2H-silver aluminum oxide(11-20) surface, slab thickness = 7.2 Å
functional: PW91
electron affinity: 3.69 eV

Sc2Ni2SnTe (R3m), neutral H interstitial, 24-atom cell, from the pure elements
functional: MACE-MPA-0 (machine-learned potential)
defect formation energy: 0.13 eV

ordered Ga0.5Al0.5P0.375As0.625 (Pm, monoclinic), neutral aluminum-on-arsenic antisite defect (site 1 of 5), 32 atoms per supercell
functional: r²SCAN
calculated gap between filled and empty levels: 0.000 eV

GeSi2C2Sn (P3m1), neutral Sn vacancy, 24-atom cell
functional: LDA
density of states within about 0.4 eV of the Fermi level: 0.249 states/eV per atom

Na6ZnGe2(010) surface (C2/m, monoclinic), slab thickness = 7.8 Å
functional: PBEsol+D3(BJ)
work function: 3.06 eV

AuCu2Sn(100) surface (Ama2, orthorhombic), slab thickness = 6.5 Å
functional: PBE+rVV10L
remark: doubtful: it includes the strain energy of another functional's geometry
surface energy: 1.01 J/m2

YSbI6 (R3), sheet, 2 layers
functional: PBE+D3(BJ)
cleavage energy: 0.21 J/m2

cadmium telluride (CdTe), film, in (110) orientation,, about 14 Å thick, with sulfur in place of the outermost tellurium
functional: RPBE
ionization energy: 5.24 eV